Computed values

Cl3CsHf in P6_3/mmc was studied in MACE-MPA-0 (machine-learned potential), where its formation enthalpy equals -1.7 eV atom⁻¹. Ga8TeSe4S3 in P3m1 was studied in r2SCAN+D3(BJ), where its formation enthalpy equals -0.7 eV atom⁻¹. Cs2F6NaRh in Fm-3m was studied in LDA, where its formation enthalpy equals -2.6 eV atom⁻¹. Cu4AgGa in Cmmm was studied in MACE-MPA-0 (machine-learned potential), where its formation enthalpy equals 0.0 eV atom⁻¹. PbHg2ZnTe4 in R3m was studied in LAK (remark: doubtful: it includes the strain energy of another functional's geometry), where its formation enthalpy equals -0.2 eV atom⁻¹. Within HSE06, Al5SnSr4 in Amm2 is found to have a formation enthalpy of -0.3 eV atom⁻¹. Within PBEsol, Al4Ni5Ti3 in Pmm2 is found to have a formation enthalpy of -0.5 eV atom⁻¹. Within rSCAN, Ba2CdIn7 in P-4m2 (remark: doubtful: it includes the strain energy of another functional's geometry) is found to have a formation enthalpy of -0.5 eV atom⁻¹. CSc6 in P-31m was studied in HSE06, where its formation enthalpy equals -0.2 eV atom⁻¹. Within PBEsol, InKO2 in R-3m is found to have a formation enthalpy of -1.4 eV atom⁻¹. Ag3TiF7 in R3m was studied in BEEF-vdW (remark: doubtful: it includes the strain energy of another functional's geometry), where its formation enthalpy equals -2.2 eV atom⁻¹. Within r2SCAN+rVV10, spinel magnesium cobaltite (remark: doubtful: it includes the strain energy of another functional's geometry) is found to have a formation enthalpy of -1.9 eV atom⁻¹. AgIn5 in I4/mcm was studied in SevenNet-l3i5 (machine-learned potential), where its formation enthalpy equals 0.0 eV atom⁻¹. Au2MgS3SeSi in Cm was studied in WC (remark: doubtful: it includes the strain energy of another functional's geometry), where its formation enthalpy equals -0.5 eV atom⁻¹. AlSe2Ta2 in R-3m was studied in optB88-vdW (remark: doubtful: it includes the strain energy of another functional's geometry), where its formation enthalpy equals -0.3 eV atom⁻¹. Within mBEEF, In3Al2As3Sb2 in Imm2 is found to have a formation enthalpy of -0.3 eV atom⁻¹.